A surface Hf atom (bonded to 4 F and O, and to 2 O of the adsorbate; 0.3 Å above the adsorbate-free surface's top heavy atom) beside intact adsorbed Si(OEt)4 on fluorinated monoclinic HfO2(-111), with 18.3 F per nm² (coverage 0.76 per nm²) was studied in HSE06 ΔSCF on r²SCAN+rVV10 geometries (remark: its lab check passed, but had no case like this; the surface is metastable, as it has a lower form; a bond of the surface opens; less sure for a transition metal in a compound), where its Hf 4f7/2 chemical shift referenced to the substrate's own Hf 4f7/2 line equals 0.88 eV.
Within PBEsol ΔSCF on r²SCAN+rVV10 geometries, a Hf atom (bonded to 4 O, and to O of the surface) of intact adsorbed Hf(OiPr)4 on a-SiO2 with OH coverage of 4.1 nm⁻² (adsorbed at an areal density of 0.34/nm²) (remark: not checked against measurements; one small patch, and a learned potential made the glass; the surface is metastable, as it has a lower form; at best metastable, as a reacted form is lower; less sure for a transition metal in a compound) is found to have a core-level Hf 4f7/2 binding-energy shift (relative to Hf bonded to 4 O in gaseous Hf(OiPr)4) of 0.15 eV.
Within r²SCAN ΔSCF on r²SCAN+rVV10 geometries, a Hf atom (bonded to 4 O, and to 3 N of the surface) of intact adsorbed Hf(OMe)4 on TiN(111) with a complete NH monolayer at the would-be N positions (adsorbed at an areal density of 1.08/nm²) (remark: not checked against measurements; an idealized termination; less sure for a transition metal in a compound) is found to have a core-level Hf 4f7/2 binding-energy shift (relative to Hf bonded to 4 O in gaseous Hf(OMe)4, after adding the adsorbate-free surface's work function) of -3.16 eV, an initial-state part of the Hf 4f7/2 shift (relative to Hf bonded to 4 O in gaseous Hf(OMe)4, after adding the adsorbate-free surface's work function) of -1.19 eV and a final-state (screening) part of the Hf 4f7/2 shift (relative to Hf bonded to 4 O in gaseous Hf(OMe)4, after adding the adsorbate-free surface's work function) of -1.97 eV.
Within PBEsol ΔSCF on r²SCAN+rVV10 geometries, a Hf atom (bonded to 3 N, H and C, and to Ta of the surface) of intact adsorbed HfCp(NMe2)3 on bare Ta(110) (coverage 0.81 per nm²) (remark: not checked against measurements; partly dissociated, with a bond stretched by over 18%; less sure for a transition metal in a compound) is found to have a core-level Hf 4f7/2 binding-energy shift (relative to Hf bonded to 3 N and 5 C in gaseous HfCp(NMe2)3, after adding the adsorbate-free surface's work function) of -0.29 eV.
A Hf atom (in Cl3Hf; bonded to 3 Cl, and to 2 O of the surface) of reacted HfCl4 (split into Cl3Hf (on O and W) and Cl (on W)) on W(110)-(2×1)-O (θ = 1/2, 3-fold hollow sites) (adsorbed at an areal density of 0.88/nm²) was studied in PBEsol ΔSCF on r²SCAN+rVV10 geometries (remark: not checked against measurements; other products may be lower; less sure for a transition metal in a compound), where its XPS chemical shift of Hf 4f7/2 vs. Hf bonded to 4 Cl in HfCl4(g) (adsorbate-free surface work function added) equals -2.50 eV.
Within r²SCAN ΔSCF on r²SCAN+rVV10 geometries, a Hf atom (in C8H24HfN4; bonded to 4 N, and to Cl of the surface) of reacted Hf(NMe2)4 (turned into C8H24ClHfN4 (with Cl from the slab, on Ge)) on dimerized Ge(100) (2×1) with a monolayer of Cl, one on each dimer atom (adsorbed at an areal density of 0.78/nm²) (remark: not checked against measurements; other products may be lower; less sure for a transition metal in a compound) is found to have a Hf 4f7/2 BE shift vs. Hf coordinated by 4 N in a free TDMAH molecule of 0.47 eV, an initial-state contribution to the Hf 4f7/2 core-level shift relative to Hf bonded to 4 N in gaseous Hf(NMe2)4 of 1.69 eV and a screening part of the Hf 4f7/2 shift with respect to Hf bonded to 4 N in gaseous Hf[N(CH3)2]4 of -1.22 eV.